DFT results

| formula | symmetry | functional | shear modulus [GPa] | tensile modulus [GPa] |
|---|---|---|---|---|
| NaSrLaZn3O6 | P1 | DFT-r2SCAN | 31 | 85 |
| tetragonal V2O(PO4) | - | DFT-r2SCAN | 96 | 244 |
| Ga4OSe4 | P2/m | DFT-r2SCAN | 12 | 30 |
| CaRuIr | Imma | DFT-r2SCAN | 52 | 140 |
| K4LiAlO4 | Pbca | DFT-r2SCAN | 20 | 51 |
| ScTaCo2BiSb | I-4 | DFT-r2SCAN | 79 | 200 |
| CsTlNi2Cr3O12 | P213 | r2SCAN+U | 36 | 88 |
| CaFeO3 | Pnma | DFT-r2SCAN | 87 | 221 |
| CaLaHOCl2 | P4/nmm | DFT-r2SCAN | 31 | 79 |
| ruthenium monophosphide (RuP) | P-1 | DFT-r2SCAN | 103 | 268 |
| In3S4 | C2/m | DFT-r2SCAN | 31 | 77 |
| Al2WN4 | I-42d | DFT-r2SCAN | 82 | 214 |
| AlSnF5 | P21/c | DFT-r2SCAN | 16 | 40 |
| HfZrGa6 | I4mm | DFT-PBEsol | 76 | 185 |
| SrCa2PbTe4 | P4/mmm | r2SCAN+rVV10 | 25 | 61 |
| BaLaGaO4 | P212121 | DFT-r2SCAN | 49 | 128 |